First-principles data

B2GP-PLYP-D3(BJ)//ωB97X-D3(BJ) predicts that the gas-phase dissociative ionization e⁻ + PdI → Pd + I⁺ + 2 e⁻ (remark: not checked against measurements; includes a large, rough spin-orbit shift) has a thermochemical threshold energy at 0 K of 12.25 eV.

transition-state theory on optB88-vdW//r2SCAN+rVV10 gives the reaction Hf(NMe2)4 → Hf(NMe2)3* + NMe2* (Hf(NMe2)4 = tetrakis(dimethylamido)hafnium) at a full inhibitor layer of hexanethiol (bound by HexSH → C6H13S* + ½ H2; 6.1 per nm²), less one molecule per cell, on clean W(110) surface (1.48 nm² slab cell, gas phase at 10 Pa) (remark: not checked against measurements; from a constrained structure, not a true saddle; the final products' energy is unknown; the reference layer relaxed to a lower form; with estimated vibrations) a log10 of the net rate per site in s⁻¹, ignoring competing reactions (150 °C) of -84.4, a log10 of the net rate per site in s⁻¹, ignoring competing reactions (250 °C) of -69.6 and a log10 of the net rate per site in s⁻¹, ignoring competing reactions (350 °C) of -59.5.

r2SCAN+rVV10 gives a shorted Hf0.5Zr0.5O2-based FeCAP (Pca21 phase, (111) orientation) with Ir(111) electrodes (8 cation planes thick, ordered alloy, fcc Ir strained to fit the film, abrupt single-domain model, polarization counted from cubic fluorite, at the interface that the polarization points toward) (remark: not checked against measurements) a distance from the film's outermost cations to the electrode's first plane of 2.77 Å, a buckling of the electrode's first plane of 0.18 Å, a Bader charge of the nearer half of the electrode of -1.37 e/nm², a mean Bader charge of the film's outermost O of -1.24 e and a greatest height of the film's O beyond its outermost cations of 0.78 Å.

rev-vdW-DF2 predicts that the reaction Al(CH3CH(CH2)CH3)2F* → Al(CH3CH(CH2)CH3)F* + CH3CH(CH2)CH3* on Al/Ni-terminated NiAl(110) (remark: this method puts whole depositions too far uphill) has a reaction energy (each species adsorbed separately) of 0.21 eV.

HSE06 on r2SCAN geometries predicts that an O atom (bonded to 1 In and 3 Ga; 3.61 Å from the defect) at interstitial H (charge +1; as a hydroxyl; nearest metals Ga at 2.5 Å, In at 2.7 Å, Zn at 2.7 Å, In at 2.9 Å and Ga at 2.9 Å) in amorphous In-Ga-Zn oxide (In:Ga:Zn = 1:2:1) (remark: such values missed their lab check; a learned potential made the glass) has a quadrupole coupling C_Q of ¹⁷O of -3.28 MHz.

RPBE//rev-vdW-DF2 gives the reaction SiBr2Cl2* → SiBrCl2* + Br* on Si-terminated C49-TiSi2(021) (axes a < c < b) (remark: the saddle is mainly another motion than the bond's breaking) an energy of the transition state relative to the gas-phase reactant of 1.16 eV.

scalar-relativistic LDA predicts that the Rb + Pb system (two neutral atoms in free space) (lowest state found, impact parameter b = 0, vs. E_cm) (remark: not checked against measurements; lacks spin-orbit coupling, which matters here) has a distance of closest approach (at 1 eV) of 2.383 Å, a distance of closest approach (at 3 eV) of 2.181 Å, a distance of closest approach (at 10 eV) of 1.877 Å, a distance of closest approach (at 30 eV) of 1.575 Å and a distance of closest approach (at 100 eV) of 1.249 Å.

rev-vdW-DF2 predicts that subsurface nitrogen occupying an interstitial position in Si-terminated tetragonal MoSi2(112) (weakest-bound of 4 N_ads per cell (4.8 nm⁻²) taken to its lowest-energy N_sub site ≤ 2.15 Å deep, the rest remaining N_ads) has a largest displacement of a host atom (in the cell, from all its N atoms together) of 0.56 Å and a strain energy of the host lattice (in the cell, from all its N atoms together) of 2.76 eV.

HSE06 on r2SCAN geometries gives an O atom (bonded to 2 In and 1 Zn; 2.47 Å from the defect) at an O vacancy holding two H (charge +2; as one H on metal and a hydroxyl; the missing O was bonded to 3 In; nearest metals In at 2.0 Å, In at 2.3 Å, In at 2.6 Å, In at 2.9 Å and In at 3.3 Å) in amorphous indium gallium zinc oxide with an atomic ratio of In:Ga:Zn = 5:1:6 (remark: such values missed their lab check; a learned potential made the glass) a quadrupole coupling C_Q of ¹⁷O of -5.33 MHz.

r2SCAN on r2SCAN+rVV10 geometries predicts that a free-standing (201) slab of antipolar orthorhombic (Pbca) HfO2 with 7 cation layers (indexed with a = 10.0 Å, b = 5.2 Å, c = 5.0 Å, no adsorbates) (remark: not checked against measurements) has a surface energy (mean of both faces) of 1.72 J/m², an energy relative to the bulk monoclinic (P21/c) phase of 611.0 meV per cation, an energy of the crystal that it was cut from relative to the bulk monoclinic (P21/c) phase of 44.1 meV per cation and a magnitude of the difference between its faces' vacuum levels of 0.01 eV.

HSE gives the Al_i defect in α-aluminium oxide (ground-state structure at each charge state q) (remark: not checked against measurements) a relaxation volume (charge +1, Fermi level at the valence band top) of 21.5 Å³, a relaxation volume (charge +1, Fermi level at the conduction band bottom) of 29.7 Å³, a slope of the formation energy with tensile biaxial strain in the (001) plane (charge +1, Fermi level at the valence band top) of -370 meV/% and a slope of the formation energy with tensile strain under uniaxial stress along [100] (charge +1, Fermi level at the valence band top) of -130 meV/%.

r2SCAN+rVV10 gives a vacuum-separated ZrO2 (010) slab containing 2 cation layers and constructed from the monoclinic structure (space group P21/c) (pristine surface) (remark: not checked against measurements; it may have no barrier to the lower form; only metastable; the k-mesh can miss a band edge) an ionisation energy (face with the higher vacuum level) of 7.38 eV, an ionisation energy (face with the lower vacuum level) of 7.35 eV, an electron affinity (face with the higher vacuum level) of 3.75 eV, an electron affinity (face with the lower vacuum level) of 3.71 eV and a calculated band gap (counting any surface states) of 3.63 eV.

rev-vdW-DF2 gives CH2C(O)O adsorbed on Rh(111) (remark: this method missed its lab check) a formation energy (against CH4(g), H2O(g) and H2(g)) of 2.31 eV.

r²SCAN gives an O atom (bonded to 2 In and 1 Ga; 3.94 Å from the defect) at interstitial H (charge +1; as a hydroxyl; nearest metals In at 2.6 Å, Zn at 2.7 Å, In at 2.7 Å, Ga at 2.7 Å and In at 2.8 Å) in amorphous indium gallium zinc oxide with an atomic ratio of In:Ga:Zn = 3:1:1 (remark: not checked against measurements; a learned potential made the glass; without the cell's charged background, about 0.2 eV higher per unit of positive charge; with the core hole its sign may differ) an initial-state O 1s binding-energy shift (relative to its element's mean in the defect-free film) of 0.08 eV and an initial-state O 1s binding-energy shift (relative to the same atom without the defect) of 0.04 eV.

RPBE on rescaled r2SCAN geometries predicts that carbon interstitial migration in rhodium aluminide (space group Pm-3m) (remark: not checked against measurements) has a migration barrier for diffusion in three dimensions (without zero-point energy) of 0.39 eV and a migration barrier for diffusion in three dimensions (with zero-point energy from r2SCAN) of 0.35 eV.

RPBE-D3//r2SCAN+rVV10 gives Hf(OMe)4 adsorbed on dried amorphous SiO2, with strained, exposed Si and 1.4 free OH per nm² (coverage 0.69 per nm², reacted: split into HfC3H9O3 (on O and Si) and CH3O (on Si), 1 Hf-O bond opened) (remark: the same calculation in r2SCAN+rVV10 missed its lab check; one small patch, and a learned potential made the glass; counts from the monomer, though the vapour can be largely dimers; the surface is metastable, as it has a lower form; other products may be lower) a reactive adsorption energy from the gas (negative if exothermic) of -4.78 eV.

ωB97M-V//ωB97X-D3(BJ) gives gaseous Mo(CO)(CNMe) (name: carbonyl(methyl isocyanide)molybdenum) a Mo 5s share of the extra electron's orbital in the relaxed anion of 56 %, a Mo 4d share of the extra electron's orbital in the relaxed anion of 34 %, a share of the extra electron's orbital in the relaxed anion that lies outside the free atoms' occupied shells of 7 % and a root-mean-square radius of the extra electron's orbital in the relaxed anion of 2.1 Å.

HISS gives O-deficient site (V_O) with 2 H added, close to the a-Al2O3/a-InGaZnO4 interface (at a depth of 1.6 Å in amorphous InGaZnO4 from interface 2) (remark: one site in one model; the glass itself may hold the carrier; the passivant doesn't stay bonded at the defect; a nearby site is lower; a lower state of another sort isn't counted; includes a wider rearrangement of the stack; an unsure charge correction; the same calculation in HSE06 missed its lab check) a transition level above valence band of amorphous InGaZnO4 (+4/+2) of 3.00 eV.

ωB97X-D3(BJ) gives gaseous c-C4F7⁺ (singlet, cation of: heptafluorocyclobutyl radical) a zero-point energy of 1.189 eV.

TASK on r2SCAN geometries gives β-Ga2O3 (C2/m) with W on 8.33% of the Ga sites (3.2×10²¹ cm⁻³) (periodic array of neutral dopants, site beside 6 O, at the undoped r2SCAN lattice, site symmetry m, no spin-orbit coupling) (remark: the same calculation in HSE06 missed its lab check; other states lie between the host-like edges) a calculated change in the band gap on doping (between the host-like band edges) of 0.289 eV.

HSE06 (partly with r2SCAN force constants) + T-matrix and Boltzmann transport predicts that the Nb_Ga defect in β-gallia (octahedral Ga site, +2 charge state, free-carrier scattering neglected, defect concentration 1×10²⁰ cm⁻³, directionally averaged) (remark: the same calculation in r2SCAN missed its lab check on dopants that give free carriers; the defect's scattering is probably a little low) has a lattice thermal conductivity at 300 K (with only the defect's force-constant change) of 13.7 W/(m K).

rev-vdW-DF2 gives CH on Ru(10-11) (remark: this method missed its lab check) a formation energy (against CH4(g) and H2(g)) of -0.05 eV.

r²SCAN gives a Si dangling bond (backed by three N) with B in place of the Si near the interface of SiO2 on Si3N4 (2.0 Å into the amorphous Si3N4 from interface 1) (remark: one site in one model; not checked against measurements) a passivation reaction energy (negative if exothermic) exchanging atoms with α-rhombohedral B and Si (Fermi level at mid-gap of amorphous Si3N4) of -1.08 eV.

PBEsol ΔSCF on r2SCAN geometries gives an O atom (bonded to 3 Hf at 2.02 to 2.15 Å; 1.6 Å from the defect's centre; 3.1 Å into the amorphous HfO2 from the electrode's outer plane) at an O vacancy (2.2 Å into the amorphous HfO2 from the electrode's outer plane) in a stack of Ru(0001)/a-HfO2/Ru(0001) (remark: atoms' shifts narrowly missed their lab check; one small model of the interface; the stack has a lower, rebuilt form; includes a wider rearrangement of the stack) a core-level O 1s binding-energy shift (relative to the same atom without the defect) of -0.30 eV, an initial-state part of the O 1s shift (relative to the same atom without the defect) of -0.18 eV and a final-state (screening) part of the O 1s shift (relative to the same atom without the defect) of -0.12 eV.

rev-vdW-DF2 with HSE06 band edges gives the Cr_i defect in α-trisilicon tetranitride (space group P31c) (using elemental reference phases for the atomic chemical potentials) (remark: a lower state may be missing; not checked against measurements) a formation energy with Fermi level in mid gap of 3.25 eV and a most stable charge with Fermi level in mid gap of 1 e.

transition-state theory with Eckart tunneling on ωB97M-V//ωB97X-D3(BJ) predicts that the exchange reaction MoOCl3(g) + Si2H6(g) → MoH(O)Cl2(g) + SiH3SiH2Cl(g) (remark: not checked against measurements) has a log10 of the reaction probability per collision (100 °C, high-pressure limit) of -13.2, a log10 of the reaction probability per collision (200 °C, high-pressure limit) of -11.6, a log10 of the reaction probability per collision (300 °C, high-pressure limit) of -10.5 and a log10 of the reaction probability per collision (400 °C, high-pressure limit) of -9.8.

r2SCAN ΔSCF on HSE06 geometries gives an Al atom (bonded to 3 O at 1.79 to 1.86 Å and 1 Al at 2.63 Å; 1.6 Å from the defect's centre; 4.7 Å into the amorphous Al2O3 from the interface) at an O vacancy (charge 0; 5.4 Å into the amorphous Al2O3 from the interface) in a stack of non-crystalline Al2O3 on the (-201) plane of beta-phase Ga2O3 (remark: atoms' shifts narrowly missed their lab check; one small model of the interface; the glass has partly ordered; the frozen core made Al's shifts 12% off in test molecules) a core-level Al 2p binding-energy shift (relative to the mean line inside the amorphous Al2O3 without the defect) of -1.21 eV.

dielectric-dependent range-separated hybrid r2SCAN gives Zn substituting for Sn in free-standing monolayer 1T-SnS2 (remark: the same atoms are lower as another defect; an unsure charge correction; such values missed their lab check) a transition level above valence band (+2/0) of 1.03 eV, a transition level below conduction band (+2/0) of 2.55 eV and a transition level relative to the vacuum level (+2/0) of -7.00 eV.

PBE0-D3(BJ)//ωB97X-D3(BJ) predicts that gas-phase SnCl2⁺ production via e⁻ + SnCl2(OH2) → SnCl2⁺ + H2O + 2e⁻ (remark: not checked against measurements) has a thermochemical threshold energy at 0 K of 10.48 eV.

GGA-PBEsol predicts that hexagonal wurtzite AlN with a cation-site Zn fraction of 4.17% and an anion-site O fraction of 4.17% (fully relaxed, single Al46Zn2N46O2 SQS, single domain) (remark: not checked against measurements) has an elastic constant C11 of 365 GPa, an elastic constant C12 of 133 GPa, an elastic constant C13 of 106 GPa, an elastic constant C33 of 348 GPa and an elastic constant C44 of 106 GPa.

DD-r2SCAN predicts that the Cu_Ge defect in germanium (total magnetic moment 1 μB for q = 0 and 2 μB for q = -1) (remark: the spin is unsure; depends on the cell's size) has a transition level above valence band (0/-1) of 0.15 eV and a transition level below conduction band (0/-1) of 0.55 eV. In experiments on Ge (Fd-3m), the defect level above the valence band is 0.041 eV (for Cu, acceptor) and the defect level below the conduction band is 0.26 eV (for Cu, acceptor).

BEEF-vdW on rescaled rev-vdW-DF2 geometries predicts that Sb substituting for one Ru atom at a depth of 0.2 Å in Ru/Si-terminated RuSi(110) (CsCl structure) (antimony relaxes away from the ideal site) (remark: the same calculation in rev-vdW-DF2 missed its lab check on pure metals; metastable, as the impurity lies lower away from the site) has a substitution energy (Sb taken from gaseous SbH3 minus 3/2 H2, Ru returned to solid Ru) of 0.06 eV and a segregation energy (from the like site 4.2 Å deep, negative if this site is favored) of -4.13 eV.